At the r2SCAN level, a neutral copper-site vacancy in CaMg₈Cu₄ (C2/m) (26-site supercell) shows an electronic density of states near the Fermi level (within about 0.4 eV) of 0.426 states/eV per atom. According to r2SCAN, cadmium on the gallium site in Au₃Ag₃Ga (P6₃/m) (1 of 4 replaced) has a substitution energy of -0.26 eV. According to PBEsol, mercury on the indium site in In₄AlAs₅ (I-4) (1 of 16 replaced) has a substitution energy of 1.10 eV. According to r2SCAN+rVV10, fluorine on the oxygen site (site 4 of 7) in Na₂ZrGe₂O₇ (P-1) (1 of 14 replaced) (remark: doubtful: differences from other cells or methods may come from unequal k-meshes, smearings or other settings) has a largest atomic spin magnetic moment of 0.141 Bohr magnetons. At the PBEsol level, boron on the nitrogen site (site 3 of 3) in HfTa₅N₆ (P-3m1) (1 of 24 replaced) shows a substitution energy of 2.32 eV. At the PET-MAD-S 1.6 (machine-learned potential) level, Pt₆Te₇I (Pm) (middle pair) shows a defect–defect interaction energy (negative if attractive) of 0.031 eV. According to HSE06, the LiFeCl₄ (100) surface (I-4) (film thickness 5.6 Å) has a computed bandgap of 3.78 eV. According to PET-OMAD-S (machine-learned potential), Ta₂NbVO₁₀ (Pm) has a Hill shear modulus of 24.54 GPa, an E_Hill of 65.13 GPa, a largest normal-mode wavenumber at the simulation cell's Brillouin-zone center of 969.6 cm⁻¹, a Voigt-Reuss-Hill Poisson ratio ν_VRH of 0.327, a longitudinal acoustic velocity (polycrystalline average) of 4.525 km/s and a polycrystalline transverse sound velocity of 2.295 km/s. According to PBEsol, the Pt₅Cu₆Zn (001) surface (Immm) (film thickness 11.4 Å) has an electronic density of states near the Fermi level (within about 0.2 eV) of 0.579 states/eV per atom. At the LDA level, Mg₃CdZnS₃Se₂ (Cm) shows a harmonic mean of the directional hole effective masses of 0.427 m_e. At the PET-OMat-S (machine-learned potential) level, Zn substituting for In (site 2 of 2) in Sc9In3N2 (P-3m1) (1 in 6) shows a substitution energy of 0.69 eV. At the SG4 level, Sc₅Te₃ (P6₃/mcm) shows an electronic density of states near the Fermi level (within about 0.4 eV) of 0.887 states/eV per atom.